Simulation summary

At the r2SCAN+rVV10 level, Li4YZnP3 (R3m) shows an average volume per atom of 15.9 Å³/atom.